Within GGA-PBEsol, Mg2SnGeO6 (space group Cm) (-1.6% biaxial strain in the (100) plane) is found to have a maximum first-shell bond length around germanium of 1.851 Å and a strain perpendicular to the (100) plane of 1.704 %.

Within r²SCAN, lead manganite (PbMnO3) (space group P6_3/mmc) is found to have a maximum local spin moment of 2.814 μ_B.